formula & space group & case & method & net spin within the atom's Voronoi cell [electrons] \\
\hline
monoclinic hafnium(IV) oxide & P21/c & (Ta_Hf–Ba_Hf) defect complex, charge -2, spin 1/2, about C1 symmetry, nucleus: Hf with 7 O at 2.05 to 2.25 Å, 3.49 Å from the atom with the most spin & r²SCAN on HSE06 geometries & 0.005 \\